Calculations on alumina with a crystalline Ti3MoN4 metal gate, with 7 interfacial O atoms per nm² with r2SCAN (remark: a learned potential made the glass) yield a work function of the separated electrode of 6.101 eV. With r2SCAN, we obtain for crystalline Nb on amorphous Al2O3 (remark: a learned potential made the glass) a work function of the separated electrode of 4.455 eV and an unrelaxed work of adhesion of 3.006 J/m^2. Calculations on crystalline Sc3Zr on amorphous Al2O3 with r2SCAN (remark: a learned potential made the glass) yield a work function of the separated electrode of 3.603 eV and an unrelaxed work of adhesion of 4.724 J/m^2. With r2SCAN, we obtain for hafnium oxide with a crystalline Cr3Mg metal gate, with 7 interfacial O atoms per nm² (remark: a learned potential made the glass) a work function of the separated electrode of 3.825 eV and an unrelaxed work of adhesion of 2.977 J/m^2.